DFT results

Q: What does PET-OMAD-S (machine-learned potential) give for PbSn4S5 [I4/mmm] (+1.5% (001) biaxial strain)?
A: The energy relative to the unstrained cell is 5.042 meV/atom and the mean in-plane stress, positive in tension is 2.121 GPa.

Q: What does DFT-PBE give for a sheet of Hf6S10TeSe (strained +2% along both in-plane axes) (remark: doubtful)?
A: The energy relative to the unstrained cell is 7.914 meV/atom.

Task: estimate the rigid-ion Morse (force field) result for ordered Ge0.5Si0.5O2 [P-42_1m] (+2.4% (100) biaxial strain).
Answer: energy relative to the unstrained cell 17.65 meV/atom and mean in-plane stress, positive in tension 12.85 GPa

Q: What does DFT-PBEsol give for CaFe2O4 [Cmcm] (+2% uniaxial strain along [001], other dimensions held) (remark: doubtful)?
A: The energy relative to the unstrained cell is 1.965 meV/atom.

Q: What does SevenNet-0 (machine-learned potential) give for TaNbCN [R3m] (+2.25% shear, axes [1-100] and [0001])?
A: The energy relative to the unstrained cell is 1.791 meV/atom and the shear stress is 2.401 GPa.

Q: What does MACE-MPA-0 (machine-learned potential) give for ordered Sc0.6In0.4N [C2/m] (uniaxial [001] strain of +0.5%)?
A: The energy relative to the unstrained cell is 0.267 meV/atom and the uniaxial stress, positive in tension is 1.413 GPa.

Q: What does PET-OMat-S (machine-learned potential) give for La2Ni5Cu5 [Amm2] (-1.5% (001) biaxial strain)?
A: The energy relative to the unstrained cell is 3.832 meV/atom and the mean in-plane stress, positive in tension is -2.822 GPa.

Q: What does DFT (LDA) give for ordered Sn0.5Ge0.5Te [R-3m] (-0.8% (0001) biaxial strain)?
A: The energy relative to the unstrained cell is 0.998 meV/atom and the mean in-plane stress, positive in tension is -0.643 GPa.

Task: estimate the SevenNet-0 (machine-learned potential) result for VMoGe4 [P2_1/m] (uniaxial [100] strain of -2%).
Answer: energy relative to the unstrained cell 1.507 meV/atom and uniaxial stress, positive in tension -1.500 GPa

Q: What does SevenNet-l3i5+D3(BJ) (machine-learned potential) give for HfZr2TiO8 [Pm] (+3% biaxial strain in the (001) plane)?
A: The energy relative to the unstrained cell is 10.15 meV/atom and the mean in-plane stress, positive in tension is 2.724 GPa.

Q: What does DFT-PBE give for ordered NaCl0.6I0.4 [C2/m] ((001) plane strained biaxially by +1%, remaining dimensions unchanged)?
A: The energy relative to the unstrained cell is 0.362 meV/atom and the mean in-plane stress, positive in tension is 0.420 GPa.

Q: What does EAM (force field) give for MoNi3 [Pmmn] (+1.5% shear strain between [010] and [001]) (remark: doubtful: it relaxed to a cell whose proportions differ from the given one's by over 8%)?
A: The energy relative to the unstrained cell is -1.752 meV/atom and the shear stress is -2.647 GPa.

Q: What does Stillinger-Weber (force field) give for Cd2HgZn2S5 [Cm] (uniaxial [010] strain of -0.5%)?
A: The energy relative to the unstrained cell is 0.168 meV/atom and the uniaxial stress, positive in tension is -0.497 GPa.

Q: What does MACE-MPA-0 (machine-learned potential) give for HfNb2CN2 [P3m1] (+6.75% shear, axes [1-100] and [0001])?
A: The energy relative to the unstrained cell is 28.74 meV/atom and the shear stress is 12.21 GPa.

Q: What does MACE-MPA-0 (machine-learned potential) give for HfNb2TiO8 [Cmm2] (+4.5% (010) biaxial strain)?
A: The energy relative to the unstrained cell is 54.98 meV/atom and the mean in-plane stress, positive in tension is 14.27 GPa.

Q: What does Stillinger-Weber (force field) give for Hg6S2SeTe3 [Cm] (+1% (001) biaxial strain)?
A: The energy relative to the unstrained cell is 1.212 meV/atom and the mean in-plane stress, positive in tension is 0.654 GPa.